Simulation summary

monoclinic B$_6$N$_5$P (space group Cm), +2.4% biaxial strain in (001), no Poisson relaxation by DFT (PBE) => CBM effective mass 0.47 m_e
cubic Ti$_2$AlN$_4$ (space group Fd$\bar{3}$m), 9 GPa by DFT (PBEsol) => length of lattice vector a 8.258 Å, mass per unit volume 4.216 g/cm3, mean nearest-neighbor separation 1.913 Å, average N-site bond length (first coordination sphere) 1.871 Å
monoclinic InTaN$_2$O (space group C2/m) by DFT (PBEsol) => hole effective mass m$_h$* harmonically averaged over directions 0.387 m_e
LaYAl2O6 (space group Fm-3m) by DFT (PBEsol) => hole effective mass m$_h$* harmonically averaged over directions 0.783 m_e
monoclinic AlNbO$_4$, at the lattice parameters of GaNbO$_4$ by DFT (LDA) (remark: doubtful) => CBM effective mass 1.40 m_e
monoclinic GaAlSb$_2$ (space group C2/m) by DFT (PBE) => ΔH$_f$ 0.03 eV per atom
MgO (space group F-43m), on the lattice of ZnO by DFT (PBEsol) (remark: doubtful) => average electronic part of the relative permittivity 3.051, n$_{avg}$ (long-wavelength limit, mean over directions) 1.747 [measured: unstrained MgO (Fm-3m): refractive index 1.74 (at 589 nm); unstrained MgO (phase not stated): electronic permittivity 2.95 (optical frequencies)]
Ba2FeNbO6 (space group P4/mmm), spins ferromagnetic by DFT (r2SCAN) (remark: doubtful: it includes the strain energy of another functional's geometry) => ΔH$_f$ -2.79 eV per atom